First-principles data

ωB97M-V/SMD//B3LYP-D4 run on the aqueous cleavage of the Sn-O bond of Sn(OH)3-OSn(OH)3 (a cluster model of SnO2) by HF2⁻, no further explicit waters, etchant at 1 mol/L, a path on which the metal first binds the new group (remark: this method missed its lab check; includes the metal's uptake of water; the metal may hold too few waters; with so few waters the separated reactants lie too high, so the etchant seems too reactive; forms with a further bridge, which can be much lower, were left out) finished: electronic energy of INT3 with respect to the isolated reactants, target bond still intact and a new group other than water coordinated to the metal = -163.2 kJ/mol, electronic energy of the fourth transition state (Sn–O bond breaking) with respect to the isolated reactants = -112.1 kJ/mol